First-principles data

crystal; symmetry; method; L*; a* coordinate in CIELAB color space; CIE 1976 b* coordinate; CIELAB chroma C*
NbFeIrAl; F-43m; DFT (r2SCAN); 76; 1; 0.00; 1
Sr2Pd2In; Immm; DFT (r2SCAN); 78; -1; 10; 10
Zr2Ti2Co; C2/m; DFT (r2SCAN); 80; 0.00; 3; 3
FePd6In; P4/mmm, #123; DFT (r2SCAN); 85; -1; 1; 1
Pu2BrCl4; R-3m, #166; r2SCAN+U; 42; -2; -6; 6
Ti2PtP2; P6_3/mmc, #194; DFT (r2SCAN); 76; 4; 1; 4
TiAuZnAl; Pmmm, #47; DFT (r2SCAN); 75; 2; 8; 8
BaMg2Pd2Ga2; R-3m, #166; DFT (r2SCAN); 81; -2; 23; 23
Y3RuAl3; C2/m, #12; DFT (r2SCAN); 77; 0.00; 2; 2
SrIrAl9; P6_3/mmc, #194; DFT (r2SCAN); 83; 1; -1; 1
ZrPd3Au4; Immm, #71; DFT (r2SCAN); 83; -4; 2; 5
CaNi4P2; R-3m, #166; DFT (r2SCAN); 76; 3; 6; 7
Er2MgGe2; P4/mbm, #127; DFT (r2SCAN); 75; -2; 1; 2
Y3Pt3Al8; C2/m, #12; DFT (r2SCAN); 78; 2; 2; 2
BaIrGe3; I4mm, #107; DFT (r2SCAN); 75; 7; 7; 10
La2RuPdN; P4/mmm, #123; DFT (r2SCAN); 78; 0.00; 11; 11